Simulation summary

TiHfIn (P4/nmm, tetragonal) / MACE-MPA-0 (machine-learned potential) / bulk modulus B<sub>0</sub> 97 GPa